First-principles data

r2SCAN shifted to the HSE06 gap predicts that HoCrO4Br in C2/m, no. 12 (remark: 4f levels left out) has a calculated onset above band gap of 0.26 eV, an onset of direct absorption at 10 per μm of 2.48 eV, a direct absorption at 589 nm of 0.94 per μm and an efficiency of an ideal solar cell 0.5 μm thick by direct absorption of 20.6 %.
r2SCAN+rVV10 shifted to the HSE06 gap predicts that RhSF in P3m1, no. 156 has a refractive index at 589 nm (across c) of 3.41 and a refractive index at 589 nm (along c) of 2.39.